Calculated properties

According to harmonic transition-state theory on optB88-vdW//rev-vdW-DF2, the step in which adsorbed CH$_2$CHCCH and adsorbed O react to give adsorbed CHCHCCH and adsorbed OH on Rh(211) (remark: the same calculation in rev-vdW-DF2 missed its lab check on barriers) has a base-10 logarithm of the per-site forward rate constant in s⁻¹ at 200 °C and unit coverages of -0.1, a base-10 logarithm of the per-site forward rate constant in s⁻¹ at 300 °C and unit coverages of 2.2, a base-10 logarithm of the per-site forward rate constant in s⁻¹ at 400 °C and unit coverages of 3.8 and a log10 k$_b$ (s⁻¹ per site, unit coverages) at 300 °C of 0.8. According to harmonic transition-state theory on r2SCAN+rVV10//rev-vdW-DF2, the reaction MoCp2Cl2* → Mo(cyclo[CCHCHCHCH])CpCl2* + H* on Mo(110) (remark: the same calculation in rev-vdW-DF2 missed its lab check on barriers; it probably has a faster way to split; no saddle, as the path falls straight to the products; further bonds break past the saddle) has a log10 of the rate constant of the forward reaction in s⁻¹ at 200 °C of 13.0, a log10 of the rate constant of the forward reaction in s⁻¹ at 300 °C of 13.1, a log10 of the rate constant of the forward reaction in s⁻¹ at 400 °C of 13.0, a log10 k$_b$ (s⁻¹ per site, unit coverages) at 300 °C of -22.7 and a log10 of the reactive uptake coefficient per gas-surface collision at T = 300 °C of 0.0. According to harmonic transition-state theory on RPBE//rev-vdW-DF2, the elementary step cyclo[C(C)CHCHCHCH]* → cyclo[C(C)CCHCHCH]* + H* on the Ir(111) surface has a log10 of the rate constant of the forward reaction in s⁻¹ at 200 °C of 6.1, a log10 of the rate constant of the forward reaction in s⁻¹ at 300 °C of 7.5, a log10 of the rate constant of the forward reaction in s⁻¹ at 400 °C of 8.5 and a log10 k$_b$ (s⁻¹ per site, unit coverages) at 300 °C of 7.2. At the harmonic transition-state theory on RPBE//rev-vdW-DF2 level, the reaction Al(CH3CH(CH2)CH3)2(iPr-amd)* → Al(CH3CH(CH2)CH3)(iPr-amd)* + CH3CH(CH2)CH3* on Al/Co-terminated CoAl(110) (iPr-amd: N,N'-diisopropylacetamidinate) (remark: further bonds break past the saddle; the reactant is unbound in this method, so this means little) shows a log10 of the rate constant of the forward reaction in s⁻¹ at 200 °C of 12.7, a log10 of the rate constant of the forward reaction in s⁻¹ at 300 °C of 12.8 and a log10 of the rate constant of the forward reaction in s⁻¹ at 400 °C of 12.8. At the harmonic transition-state theory on RPBE//rev-vdW-DF2 level, the reaction HCl* → Cl* + H* on Al/Ni-terminated NiAl(110) precovered with 8.5 O per nm² (0.94 nm² cell) (remark: the barrier may be too high, as the path starts above the reactants' lowest state; the surface itself rearranges; the layer rearranges into a higher form than its reference, and a lower one may exist; the reactant is unbound in this method, so this means little) shows a log10 of the rate constant of the forward reaction in s⁻¹ at 200 °C of 4.0, a log10 of the rate constant of the forward reaction in s⁻¹ at 300 °C of 5.3 and a log10 of the rate constant of the forward reaction in s⁻¹ at 400 °C of 6.2. According to harmonic transition-state theory on optB88-vdW//rev-vdW-DF2, the step in which adsorbed CH$_3$CH and adsorbed O react to give adsorbed CH$_3$C and adsorbed OH on Cu(111) (remark: the same calculation in rev-vdW-DF2 missed its lab check on barriers) has a base-10 logarithm of the per-site forward rate constant in s⁻¹ at 200 °C and unit coverages of 4.3, a base-10 logarithm of the per-site forward rate constant in s⁻¹ at 300 °C and unit coverages of 5.9, a base-10 logarithm of the per-site forward rate constant in s⁻¹ at 400 °C and unit coverages of 7.0 and a log10 k$_b$ (s⁻¹ per site, unit coverages) at 300 °C of 2.2. According to harmonic transition-state theory on RPBE//rev-vdW-DF2, the reaction Ru(C2H5)Cp(CO)2* + O* → Ru(cyclo[CCHCHCHCH])(C2H5)(CO)2* + OH* on Ru(10-15) has a base-10 logarithm of the per-site forward rate constant in s⁻¹ at 200 °C and unit coverages of -1.6, a base-10 logarithm of the per-site forward rate constant in s⁻¹ at 300 °C and unit coverages of 0.9, a base-10 logarithm of the per-site forward rate constant in s⁻¹ at 400 °C and unit coverages of 2.6 and a log10 k$_b$ (s⁻¹ per site, unit coverages) at 300 °C of -6.3. According to harmonic transition-state theory on optB88-vdW//rev-vdW-DF2, the reaction cyclo[CH(Si)CHCHCHCH]* → (Cp)* + Si* on Co/Si-terminated CoSi(100) (remark: the same calculation in rev-vdW-DF2 missed its lab check on barriers) has a log10 of the rate constant of the forward reaction in s⁻¹ at 200 °C of 10.5, a log10 of the rate constant of the forward reaction in s⁻¹ at 300 °C of 11.0, a log10 of the rate constant of the forward reaction in s⁻¹ at 400 °C of 11.4 and a log10 k$_b$ (s⁻¹ per site, unit coverages) at 300 °C of 9.3.